According to r²SCAN, LiMg4Ru2H13 [P6_3/mmc] has an E_f of -0.41 eV/atom.

According to r2SCAN+rVV10, InAlTe2 [I4/mcm] has an E_f of -0.45 eV/atom.

According to r²SCAN, NaSH [P2_1/m] has an E_f of -0.81 eV/atom. In the lab, NaSH (trigonal, R-3m) shows a formation enthalpy of -236 kJ/mol (298 K).

According to r²SCAN, Ca3AlAs3 [Pnma] has an E_f of -1.27 eV/atom.

At the r2SCAN+U level, double perovskite Bi2NiMnO6 [P2_1/c] shows an E_f of -1.50 eV/atom.

At the r²SCAN level, WNi4 [I4/m] shows an E_f of -0.06 eV/atom.

According to r²SCAN, Li2RuF6 [P42/mnm] has an E_f of -2.57 eV/atom.

According to r2SCAN+rVV10, HgZnTe2 [Cm] has an E_f of -0.34 eV/atom.

According to r2SCAN+U, BaCoTeO6 [C2] has an E_f of -1.70 eV/atom.

According to r2SCAN+rVV10, CH4LiN3 [P21/c] has an E_f of -0.43 eV/atom.

According to r2SCAN+rVV10, YInTe3 [Ama2] has an E_f of -1.01 eV/atom.

At the r²SCAN level, Ca3SeS2 [P-3m1] shows an E_f of -2.41 eV/atom.

At the r²SCAN level, Ho3Tl5 [Cmcm] shows an E_f of -0.39 eV/atom.

According to r2SCAN+U, pyrochlore Tl2Mn2O7 has an E_f of -1.43 eV/atom.

At the r²SCAN level, MgBeSn2P4 [I-4] shows an E_f of -0.33 eV/atom.

At the r²SCAN level, BiCuOS [P4/nmm] shows an E_f of -0.76 eV/atom.

According to r2SCAN+rVV10, Cs5Nb2S4Cl9 [Immm] has an E_f of -1.84 eV/atom.

According to r²SCAN, NdSeF [P4/nmm] has an E_f of -3.23 eV/atom.

At the r²SCAN level, K2Cu(CO3)2 [Fdd2] shows an E_f of -1.61 eV/atom.

According to r²SCAN, Rb3Sn2(SO4)2Cl3 [C2/m] has an E_f of -1.76 eV/atom.

At the r2SCAN+U level, Ba3MnTa2O9 [P-3m1] shows an E_f of -3.26 eV/atom.

According to r2SCAN+U, SrFe3(PO4)3 [Imma] has an E_f of -2.45 eV/atom.

At the r²SCAN level, BaZnTe2O7 [Ama2] shows an E_f of -1.70 eV/atom.

According to r²SCAN, Sr2YPtO6 [P2_1/c] has an E_f of -2.48 eV/atom.